| Crystal | Space group | Case | Method | Nearest-neighbour W–Al distance, charge state +2 [Å] | Nearest-neighbour W–Al distance, charge state +1 [Å] | Nearest-neighbour W–Al distance, charge state 0 [Å] |
|---|---|---|---|---|---|---|
| Al8SbAs7 | F-43m | interstitial W, an ordered alloy | DD-RSH-CAM | 2.63 | 2.57 | 2.57 |